Formula  Space group  Method  Remark  Highest optical phonon frequency at Γ [cm^-1]
LaCoIr  Imma, No. 74  BLYP  without LO-TO splitting  179
Hf₅C₄As  Immm, No. 71  GGA-PBEsol  without LO-TO splitting  629
HfTi3P2  I4mm  HSE06 hybrid DFT  without LO-TO splitting  419
CdScPS  R3m, No. 160  PET-OMAD-S (machine-learned potential)  without LO-TO splitting  341
Sn₂Cd₃Se₂Te₃  Imm2, No. 44  PET-OMAD-S (machine-learned potential)  without LO-TO splitting  140
CrPSiO  Pmc2₁, No. 26  PET-OMat-S (machine-learned potential)  not the ground state; without LO-TO splitting  998
NbIrCoCu  F-43m, No. 216  MACE-MPA-0 (machine-learned potential)  without LO-TO splitting  193
Fe2Co3Ga  P-3m1  MACE-MPA-0 (machine-learned potential)  without LO-TO splitting  253